Simulation summary

Crystal & Symmetry & Case & Functional & Remark & Result \\
\hline
tetragonal Zr$_2$NiRuBi$_2$ & I-42d & - & r2SCAN meta-GGA & without LO-TO splitting & maximum zone-center phonon frequency (no LO-TO splitting) 211 cm⁻¹ \\
YF3 & P63/m & - & r2SCAN meta-GGA & - & calculated band gap 8.91 eV \\
Cu3POSe3 & Cm & - & HSE06 + spin-orbit coupling & - & intrinsic charge-carrier density (n$_i$, 600 K) 1e+14 cm⁻³; intrinsic charge-carrier density (n$_i$, 900 K) 1.5e+16 cm⁻³ \\
Ag3BiCd2O6 & C2/m & at 300 K & r2SCAN meta-GGA & - & lattice thermal conductivity (κ$_l$) along [100] 3.4 W/mK; phonon thermal conductivity along b 3.7 W/mK; κ$_L$ along c 8.1 W/mK \\
monoclinic YVF$_7$ & P2$_1$/c & - & r2SCAN+U & - & per-axis rms displacement of Y atoms from equilibrium at 298 K 0.075 Å; per-axis rms displacement of V atoms from equilibrium at 298 K 0.073 Å; per-axis rms displacement of F atoms from equilibrium at 298 K 0.116 Å \\
Rb2LiLa(BO3)2 & P21/c & at 300 K & r2SCAN meta-GGA & - & κ$_L$ ∥ a (within one 100 nm grain) 0.80 W/mK; phonon thermal conductivity in the b direction inside one 100 nm grain 0.84 W/mK; c-axis lattice thermal conductivity of a single 100 nm grain 0.97 W/mK \\
monoclinic Ga$_3$AsTe$_2$Se & Cm & - & r2SCAN+rVV10 and r2SCAN & signs depend on the cell's orientation & piezoelectric stress coefficient e$_{11}$ 0.17 C m⁻²; piezoelectric stress coefficient e$_{12}$ 0.11 C m⁻²; piezoelectric stress coefficient e$_{13}$ 0.00 C m⁻²; piezoelectric stress coefficient e$_{15}$ 0.15 C m⁻²; piezoelectric stress coefficient e$_{24}$ 0.14 C m⁻²; piezoelectric stress coefficient e$_{26}$ 0.09 C m⁻² \\
trigonal SrZnNiF$_6$ & P-31c & - & r2SCAN+U & - & specific heat c$_v$ at 298 K 0.600 J/(g K) \\
cubic Zn$_4$Se$_3$S & P-43m & holes in the valence band & r2SCAN + spin-orbit coupling & - & thermopower at 600 K for a doping level of 1e+18 cm⁻³ 617 uV/K; thermopower at 600 K for a doping level of 1e+19 cm⁻³ 420 uV/K; thermopower at 600 K for a doping level of 1e+20 cm⁻³ 233 uV/K; thermopower at 600 K for a doping level of 1e+21 cm⁻³ 100 uV/K \\
Ni15Ti4O24 & P-3m1 & - & r2SCAN+U and HSE06 & - & static k value 10.2 \\
rhombohedral Sc$_2$GeBr$_2$ & R-3m & - & r2SCAN+rVV10 & - & Sc-projected mean phonon frequency 200 cm⁻¹; Ge-projected mean phonon frequency 175 cm⁻¹; Br-projected mean phonon frequency 112 cm⁻¹ \\
orthorhombic SrNiC$_2$ & Amm2 & - & HSE06 + spin-orbit coupling & - & thermoelectric power of the undoped crystal at 300 K with density-of-states scattering 516 uV/K; thermoelectric power of the undoped crystal at 600 K with density-of-states scattering 247 uV/K; thermoelectric power of the undoped crystal at 900 K with density-of-states scattering 142 uV/K \\
tetragonal TlInSe2 & I4/mcm & - & r2SCAN+rVV10 & - & heat of formation -0.67 eV/atom \\
tetragonal SrRh$_2$Ge$_2$ & I4/mmm & - & r2SCAN meta-GGA & - & phonon energy ħω below which 50% of the resistivity ρ(77 K) arises 12 meV \\
rhombohedral RbBiF$_6$ & R-3 & - & r2SCAN meta-GGA & - & α$_e$ 6.97; effective longitudinal optical phonon frequency 26 meV \\
DyNi4B & P6/mmm & - & r2SCAN meta-GGA & - & electron-phonon coupling parameter λ$_{ep}$ 0.23; Σλ_ν/λ for the three lowest phonon branches (ν = 1–3) 16 %; T$_c$ (superconducting, no 4f moments) 0.00 K; SC transition temperature including gap anisotropy in the absence of 4f moments 0.00 K; electronic heat capacity coefficient renormalised by electron-phonon coupling 6.2 mJ/(K² mol of formula units); N_↑(E$_F$) + N_↓(E$_F$) 0.36 per eV per atom \\
TbS2 & P21/c & at 300 K & r2SCAN meta-GGA & - & cubic anharmonic force as a percentage of the harmonic force at classical thermal displacements 15; % of heat-carrying phonon scattering from 4ph processes 5; off-diagonal contribution to lattice thermal conductivity in percent 6 \\
antiperovskite Sr3SnO & Pm-3m & at 600 K & r2SCAN+rVV10 & - & frequency below which phonons contribute 50% of κ$_L$ 62 cm⁻¹; frequency below which phonons contribute 90% of κ$_L$ 145 cm⁻¹ \\
tetragonal SrAu$_4$Cd$_2$ & I4/mmm & - & PBEsol + spin-orbit coupling & - & bulk resistivity at room temperature 13.0 μΩ-cm \\
Y3AgO6 & P-1 & holes & HSE06 + spin-orbit coupling & - & thermopower at 300 K for a doping level of 1e+18 cm⁻³ 706 uV/K; thermopower at 300 K for a doping level of 1e+19 cm⁻³ 508 uV/K; thermopower at 300 K for a doping level of 1e+20 cm⁻³ 309 uV/K; thermopower at 300 K for a doping level of 1e+21 cm⁻³ 106 uV/K \\
orthorhombic Nb$_3$B$_3$C & Cmcm & - & r2SCAN meta-GGA & - & phonon energy ħω below which 50% of the resistivity ρ(77 K) arises 16 meV \\
Ba3BiFe2O8 & P-3m1 & - & r2SCAN+U & has imaginary modes; without LO-TO splitting & maximum zone-center phonon frequency (no LO-TO splitting) 731 cm⁻¹ \\
Zr3ZnN & Cmcm & - & r2SCAN meta-GGA & - & phonon cutoff frequency 522 cm⁻¹; average phonon frequency 229 cm⁻¹; Debye temperature Θ$_D$ based on the mean phonon frequency ⟨ω⟩ 439 K; largest gap in the phonon spectrum 178 cm⁻¹; energy of zero-point lattice vibrations 42.6 meV atom⁻¹; specific heat c$_v$ at 298 K 0.313 J/(g K) \\
monoclinic Sr$_2$SiO$_4$ & - & holes in the valence band & r2SCAN + spin-orbit coupling & The holes are so heavy that they may hop rather than move in bands, which the calculation assumes & thermopower at 300 K for a doping level of 1e+18 cm⁻³ 706 uV/K; thermopower at 300 K for a doping level of 1e+19 cm⁻³ 508 uV/K; thermopower at 300 K for a doping level of 1e+20 cm⁻³ 313 uV/K; thermopower at 300 K for a doping level of 1e+21 cm⁻³ 137 uV/K \\
monoclinic Cu$_2$ZnSiSe$_2$S$_2$ & C2 & free carriers (electrons) & r2SCAN + spin-orbit coupling & - & thermopower at 600 K for a doping level of 1e+18 cm⁻³ -378 uV/K; thermopower at 600 K for a doping level of 1e+19 cm⁻³ -194 uV/K; thermopower at 600 K for a doping level of 1e+20 cm⁻³ -94 uV/K \\
monoclinic Ba$_5$SnS$_6$ & C2/m & - & r2SCAN+rVV10 & has imaginary modes & largest imaginary phonon frequency -48 cm⁻¹; phonon cutoff frequency 260 cm⁻¹; highest zone-centre LO frequency 260 cm⁻¹ \\
rhombohedral SrGa$_2$SnO$_6$ & R-3 & temp. 300 K & r2SCAN meta-GGA & - & κ$_L$ ∥ a (within one 100 nm grain) 5.1 W/mK; phonon thermal conductivity in the b direction inside one 100 nm grain 5.1 W/mK; c-axis lattice thermal conductivity of a single 100 nm grain 2.3 W/mK \\
tetragonal Li$_2$EuGeS$_4$ & I-42m & - & r2SCAN meta-GGA & - & percent expansion of the a axis for 1% volume expansion 0.24; percent change in lattice parameter c per 1% change in volume 0.52 \\
cubic Y$_2$MnTe$_4$ & Fd-3m & - & r2SCAN+rVV10 and PBEsol+U & - & strongest IR peak position 135 cm⁻¹; I$_{IR}$ of the strongest band 1022 km/mol; summed IR intensity ΣI_IR 1839 km/mol; wavenumber of the highest-lying longitudinal polar phonon 205 cm⁻¹ \\
hexagonal Nb$_4$GaC$_3$ & P6$_3$/mmc & - & r2SCAN meta-GGA & - & electron-phonon coupling parameter λ$_{ep}$ 0.41; Σλ_ν/λ for the three lowest phonon branches (ν = 1–3) 9 %; SC transition temperature (Tc) 0.56 K; anisotropic superconducting transition temperature 0.61 K; superconducting transition temperature from the McMillan formula 0.67 K; superconducting transition temperature from the Allen–Dynes formula 0.68 K \\
rhombohedral SrHgO$_2$ & R-3m & - & r2SCAN meta-GGA & - & electronic contribution to the dielectric constant 3.55; lattice contribution to the static dielectric constant 3.32; n 1.88; Δn 0.274; optical reflectivity at photon energies below E$_g$ 0.094; electronic contribution to the polarizability 8.86 Å³ per formula unit \\
orthorhombic Ca$_3$IrN$_3$ & Cmcm & temp. 300 K & r2SCAN meta-GGA & - & frequency below which phonons contribute 50% of κ$_L$ 59 cm⁻¹; frequency below which phonons contribute 90% of κ$_L$ 177 cm⁻¹ \\